Calculated properties

The (102) surface of ZrCuSiAs (space group P4/nmm) was studied in r2SCAN, where its workfunction equals 4.18 eV. the PbS(100)/LaAsTe(101) interface was studied in r2SCAN+rVV10, where its ideal work of separation equals 0.600 J m-2, its shortest interatomic distance across the interface equals 3.09 angstrom and its interface dipole barrier equals -0.220 eV. Fd-3m ZrMo2(111) on P-3m1 ZrTe2(0001) was studied in r2SCAN+rVV10, where its ideal work of separation equals 2.00 J m-2, its shortest interatomic distance across the interface equals 2.65 angstrom and its work function of the film minus that of the substrate equals -1.41 eV. Si(110)/Sr2Ta2O7(010), fit 2 was studied in r2SCAN+rVV10 with HSE06 band edges, where its hole barrier from the film into the substrate equals 3.54 eV and its electron barrier from the substrate into the film equals 0.297 eV. the RuO2/AlGaAs2(001) contact was studied in r2SCAN, where its interfacial energy per unit area (γ_int) equals -4.07 J m-2. NiCuAl (space group Cmcm) was studied in r2SCAN, where its magnetic moment equals 0.00 μ_B/atom. GaLa in contact with a-HfO2 was studied in r2SCAN (remark: a learned potential made the glass), where its vacuum work function of the separated metal slab equals 2.62 eV and its unrelaxed W_sep equals 2.58 J m-2. the Au/GaP(001) contact was studied in r2SCAN with HSE06 band edges (remark: this method failed a lab check: a barrier's change between two contacts on one III–V crystal; this method failed a lab check: a barrier's change between two nitrides or other such compounds on Si or Ge), where its Ec − EF at the interface equals 1.35 eV and its EF − Ev at the interface equals 0.882 eV. When Au on GaP is measured, the Schottky barrier for electrons is 1.3 eV ((110) face, 300 K, n-type, atomically clean surface, C-V) and the Schottky barrier for holes is 0.96 eV. the Al(100)/IrSi(011) interface was studied in r2SCAN+rVV10, where its ideal work of separation equals 2.70 J m-2, its shortest interatomic distance across the interface equals 2.40 angstrom and its work function of the film minus that of the substrate equals -0.605 eV. ZrNI on MgAl2Se4 was studied in r2SCAN+rVV10 with HSE06 band edges, where its electron barrier from the bottom layer into the top layer equals -0.923 eV. Within r2SCAN, Yb on CdS(000-1) is found to have an interfacial energy per unit area (γ_int) of -5.04 J m-2. Within r2SCAN+rVV10, the FePd(101)/Ti(10-11) interface is found to have a shortest interatomic distance across the interface of 2.42 angstrom.